Simulation summary

Calculations on CaAl2Si2-type As2BaMg2 in P-3m1, #164 with r2SCAN+rVV10 yield an Eb (hydrogenic donor) of 41.8 meV, a donor Bohr radius of 11.7 angstrom and a static permittivity εs in the screened Coulomb potential of a point charge of 14.1.
Calculations on tetragonal Al2AsSb in I-42d, #122 with r2SCAN+rVV10, without spin-orbit coupling, averaged at 300 K, over all directions yield a direction-averaged hole mass of 0.49 mₑ.